{"formula": "the Σ9 (114)[1-10] symmetric tilt grain boundary in fcc Au", "xc": "r²SCAN", "remark": "a lower structure may exist; may depend on the cell's size", "closest Au-Au approach [angstrom]": 2.76}